At the DFT (LDA) level, rhombohedral AgGaOSe (space group R3m) (cell parameters taken from AgGaOS) shows a mean density of states in a window of roughly ±0.2 eV centred on EF of 0.217 states/eV per atom.

According to DFT-r2SCAN, cubic Cu3Pt (space group Fm-3m) has a mean density of states in a window of roughly ±0.2 eV centred on EF of 0.296 states/eV per atom and a mean magnitude of the group velocity on the Fermi surface of 8.178 10⁵ m/s.

According to SCAN, orthorhombic AuCuSn8 (space group C222) (remark: doubtful) has a mean density of states in a window of roughly ±0.2 eV centred on EF of 0.422 states/eV per atom.

According to DFT-PBEsol, monoclinic CaGa2Al2 (space group C2/m) (remark: doubtful) has a mean density of states in a window of roughly ±0.2 eV centred on EF of 0.242 states/eV per atom.

According to DFT-PBEsol, AgO (space group P42/mmc) (+1.5% biaxial strain in the (001) plane, other dimensions held) has a mean density of states in a window of roughly ±0.2 eV centred on EF of 0.436 states/eV per atom, a mean magnitude of the group velocity on the Fermi surface of 3.641 10⁵ m/s, a total energy per atom referenced to zero strain of 3.979 meV atom⁻¹ and a mean in-plane stress (negative in compression) of 3.252 GPa.

At the DFT-PBEsol level, Nb2Zr2CN (space group P4mm) shows a mean density of states in a window of roughly ±0.2 eV centred on EF of 0.687 states/eV per atom, a polarization-averaged intraband plasma energy of 4.297 eV, an ωp (basal plane) of 4.978 eV, an ωp ∥ c of 2.411 eV, a product of resistivity and electron mean free path, averaged over directions of 11.65 10⁻¹⁶ Ω m² and an in-plane ρλ product of 9.145 10⁻¹⁶ Ω m².

At the WC level, TiPtSe2Te2 (space group P-3m1) (at 2 GPa) shows a mean density of states in a window of roughly ±0.2 eV centred on EF of 0.588 states/eV per atom, a spin polarization ratio near the Fermi energy of 38.82 % and a max. atomic spin moment ms of 0.263 μ_B.

At the SCAN level, CdSnO2 (space group P4/nmm) (at 1.5 GPa) shows a mean density of states in a window of roughly ±0.2 eV centred on EF of 0.170 states/eV per atom.

At the RPBE level, monoclinic PtNiGeSi (space group Pm) shows a mean density of states in a window of roughly ±0.2 eV centred on EF of 0.266 states/eV per atom.

According to DFT (LDA), tetragonal NaAlSi (space group P4/nmm) (biaxially strained by -0.5% in the (110) plane) has a mean density of states in a window of roughly ±0.2 eV centred on EF of 0.141 states/eV per atom, a total energy per atom referenced to zero strain of 0.218 meV atom⁻¹ and a mean in-plane stress (negative in compression) of -0.371 GPa.

At the vdW-DF-C09 level, tetragonal Cu3Co (space group P4/mmm) shows a mean density of states in a window of roughly ±0.2 eV centred on EF of 0.872 states/eV per atom, a mean magnitude of the group velocity on the Fermi surface of 2.963 10⁵ m/s, a spin polarization ratio near the Fermi energy of -62.87 % and a max. atomic spin moment ms of 1.334 μ_B.

According to DFT-PBE, tetragonal TiTaC2 (space group P4/mmm) has a mean density of states in a window of roughly ±0.2 eV centred on EF of 0.302 states/eV per atom and a mean magnitude of the group velocity on the Fermi surface of 6.795 10⁵ m/s.

According to DFT (LDA), purple plague (AuAl2) (space group Fm-3m) (external pressure of 8 GPa) has a mean density of states in a window of roughly ±0.2 eV centred on EF of 0.293 states/eV per atom and a mean magnitude of the group velocity on the Fermi surface of 10.94 10⁵ m/s.

At the DFT-PBE level, tetragonal BiVO4 (space group P-4m2) (cell parameters taken from BiTaO4) shows a mean density of states in a window of roughly ±0.2 eV centred on EF of 0.499 states/eV per atom, a spin polarization ratio near the Fermi energy of 45.52 % and a max. atomic spin moment ms of 0.460 μ_B.

According to DFT-PBEsol, orthorhombic ordered Hf0.2Zr0.4Ti0.4N (space group Immm) has a mean density of states in a window of roughly ±0.2 eV centred on EF of 0.378 states/eV per atom.

According to WC, orthorhombic ordered FeSe0.5S0.5 (space group Pmc2_1) (remark: doubtful) has a mean density of states in a window of roughly ±0.2 eV centred on EF of 0.550 states/eV per atom.